| crystal | space group | system | lab value | functional | remark | result |
|---|---|---|---|---|---|---|
| Au2SnS3 | Cc | neutral S vacancy (site 1 of 3), 36-atom cell, from the pure elements | - | DFT-PBE | - | formation energy E_f 1.0 eV |
| TiS2 | P-3m1 | freestanding sheet, thickness of 3 layers | - | DFT (LDA) | - | cleaving energy 0.4 J m-2 |
| Li2Si | R-3m | - | - | DFT-r2SCAN | - | density of states within about 0.4 eV of the Fermi energy 0.182 states/eV per atom |
| CrAu4 | I4/m | (1 1 0) facet, t_film = 13.9 Å | - | RPBE | - | density of states within about 0.2 eV of the Fermi energy 0.391 states/eV per atom; spin polarization near the Fermi level 27.93 %; maximum local spin moment 3.852 Bohr magnetons |
| monoclinic BaBiO3 | C2/m | Pb substituting for Bi (site 1 of 2), 25% Pb | - | DFT-r2SCAN | - | density of states within about 0.4 eV of the Fermi energy 0.104 states/eV per atom |
| Mo3Se2S4 | - | freestanding sheet | - | PW91 | doubtful: it includes the strain energy of another functional's geometry | E_mix (reference: MoSe2 and MoS2 sheets of the same type) -2.406 meV per atom |
| HfTiSiGeO8 | I-4m2 | - | - | MACE-MPA-0 (machine-learned potential) | - | incompressibility 207 GPa |
| SrPbZrTiO6 | Pm | - | - | DFT-PBEsol | - | computed VBM–CBM gap 2.7 eV |
| B11 TiAg | - | - | - | DFT-r2SCAN | - | density of states within about 0.2 eV of the Fermi energy 0.382 states/eV per atom; average electron speed at the Fermi level 4.680 10⁵ m/s |
| Ag5Pb2O6 | P-31m | tin at the lead position, 1 in every 4 substituted | - | DFT-r2SCAN | - | substitutional energy -2.2 eV |
| GaAlSb2 | P3m1 | (11-20) surface, 8.8 Å film | - | DFT-r2SCAN | doubtful: it includes the strain energy of another functional's geometry | γ_surf 0.5 J m-2 |
| zinc blende GaAs | F-43m | - | band gap 1.43 eV (zincblende) | HSE06@PBE | - | computed VBM–CBM gap 0.9 eV |
| AuSbS2 | P4mm | freestanding sheet, 1L | - | PBE+D3(BJ) | - | ΔEf 0.1 eV/atom |
| Mg4I5Br3 | Cm | - | - | PBE+D3(BJ) | - | static εr 7 |
| NaBiF6 | Fm-3m | (0 0 1) facet, t_film = 4.3 Å | - | DFT-r2SCAN | - | electron affinity χ 6.3 eV |
| InGa3Al2Sb6 | P3m1 | neutral vacant aluminum site (site 1 of 2), periodic cell with 36 atoms | - | DFT-PBE | doubtful: the moment doesn't fit the electron count, so bands are partly filled on this k-mesh | net spin magnetization integrated over the cell 0.559 Bohr magnetons; maximum local spin moment 0.143 Bohr magnetons |
| MgCd2O3 | P-3m1 | (10-10) facet, t_film = 11.2 Å | - | DFT-PBE | - | γ_surf 1.6 J m-2 |
| Sn3GeSi8 | Cm | - | - | DFT-PBE | - | volume 25 Å^3/atom |
| Hf2ZrMoPb2 | C2/m | neutral vacant zirconium site, 36-atom cell, chemical potentials of the pure elements | - | PET-OMat-S (machine-learned potential) | - | formation energy E_f 2.1 eV |
| Pb6SSe5 | C2/m | phosphorus at the selenium position (site 3 of 3), P doping level: 10% | - | DFT (LDA) | - | computed energy gap between occupied and unoccupied states 0.000 eV |
| KNdO2 | R-3m | (11-20) facet, t_film = 7.2 Å | - | DFT-PBE | - | γ_surf 0.8 J m-2 |
| LaI3 | R-3 | freestanding sheet, 1L | - | r2SCAN+D3(BJ) | - | electron affinity χ 3.6 eV |
| WMoN | I-4m2 | (1 0 0) facet, t_film = 6.3 Å | - | DFT-PBEsol | - | vacuum work function 4.1 eV |
| Sb4S3Te3 | Cm | sheet, 2 layers | - | PBE+D3(BJ) | - | avg. NN distance rNN 2.768 Å; thickness d from the bottommost to the topmost atom 17.02 Å; average spacing between neighboring layers 9.698 Å |